Simulation summary

bare Ge(100), with buckled dimers (p(2×2)), surface Ge atom (bonded to 3 Ge, and to Cl of the adsorbate; 0.7 Å below the adsorbate-free surface's top heavy atom) beside intact adsorbed Si2Cl6, coverage 0.78 per nm² / r2SCAN+rVV10 (remark: at best metastable, as a reacted form is lower) / length of the shortest germanium–germanium bond 2.46 Å / longest Ge-Ge bond distance 2.51 Å / Ge(surface)-Cl(adsorbate) bond distance 2.50 Å